DFT results

Q: What does HSE give for the (11-1) surface of MgGa2F6 (space group C2/c) (ending in F (out of MgF) over Mg (out of MgF) and 3 F, from the bulk band edges)?
A: The electron affinity is 3.28 eV.

Q: What does HSE give for a (001)-oriented Ba₂InSn surface (space group P2₁/m) (terminated by Ba over Sn, from the bulk band edges)?
A: The electron affinity is 1.58 eV.

Q: What does r²SCAN give for a (100)-oriented BaLaMgRuO₆ surface (space group I-4) (terminated by half a layer of O over half a layer of O and BaLaMgRuO₂, from the bulk band edges)?
A: The electron affinity is 4.36 eV.

Q: What does r²SCAN give for a (100)-oriented RhSbP surface (space group P2₁/c) (terminated by Sb over Rh, from the bulk band edges)?
A: The electron affinity is 4.36 eV.